DFT results

CsLaTe<sub>2</sub> (space group P6<sub>3</sub>/mmc) | DD-r²SCANH | calculated smallest direct gap 3.242 eV
Na<sub>4</sub>AgCl<sub>5</sub> (space group R-3m) | PBEsol+D3 | calculated smallest direct gap 3.108 eV
Sc2S2Te (space group Immm), +3% biaxial strain in the (100) plane | mBJ | calculated smallest direct gap 1.682 eV
LuScB<sub>2</sub>O<sub>6</sub> (space group R-3), uniaxially strained by -1% along [0001] | CAM-B3LYP | calculated smallest direct gap 9.976 eV | energy relative to the unstrained cell 0.491 meV/atom | uniaxial stress, positive in tension -1.469 GPa